Q: What does LAK give for In2GaP3 (space group Cm)?
A: The mean electron effective mass is 0.14 electron masses.

Q: What does PBEsol+D3 give for BaSrIn2O5 (space group Cc) (+1% uniaxial strain along [100])?
A: The mean electron effective mass is 0.25 electron masses.

Task: estimate the GGA-PBE result for CaSrTi2O6 (space group Pmm2, No. 25) (-1% (001) biaxial strain).
Answer: mean electron effective mass 0.69 electron masses

Q: What does SCAN give for Zn3InAlO6 (space group R3m, No. 160)?
A: The mean electron effective mass is 0.22 electron masses.

Task: estimate the GGA-PBEsol result for InAl3O6 (space group Cm, No. 8) (+1.6% (001) biaxial strain).
Answer: mean electron effective mass 0.32 electron masses

Task: estimate the GGA-PBEsol result for AgGaSSe (space group Cc).
Answer: mean electron effective mass 0.09 electron masses

Task: estimate the r2SCAN+rVV10 result for Pb3ZrTi2O9 (space group Cmm2, No. 35) (+2.25% shear deformation between [010] and [100]) (remark: doubtful).
Answer: mean electron effective mass 1.20 electron masses

Q: What does GGA-PBE give for ScAlO3 (space group R3c) (remark: doubtful)?
A: The mean electron effective mass is 2.75 electron masses.